First-principles data

| Compound | Space group | Case | Theory | Remark | Result |
|---|---|---|---|---|---|
| (211) Cs₈PdI₆ surface | Pm-3m | - | r2SCAN+rVV10 | - | surface energy 0.22 J/m2 |
| Ta2Co2GaSb | I-42d | - | r2SCAN+rVV10 | - | bulk modulus 193 GPa |
| Li₃TlGa₂O₆ | P-31m | - | r2SCAN+rVV10 | - | density 5.99 g/cm³; energy above competing phases 239 meV/atom; cohesive energy 4.23 eV/atom |
| (112) TaZn₂Ga surface | I4/mmm | - | r²SCAN | - | surface energy 1.44 J/m2 |
| SnGe4 | I41/a | (132) surface | r2SCAN+rVV10 | - | work function 4.41 eV |
| Li2GeSe3 | Cmc21 | - | the study of doping limits (r2SCAN, against HSE06's band edges) | - | n-type doping limit below the conduction-band bottom 0.49 eV |
| La₅Ge₂As₂ | P-3m1 | - | r2SCAN+D4 | the magnetic order is undecided | largest atomic moment 0.06 μB; magnetisation 0.03 T; size of the spin polarisation at Fermi level 62 % |
| Ta2Nb2Si2C3 | P63/mmc | - | r²SCAN | - | bulk modulus 232 GPa |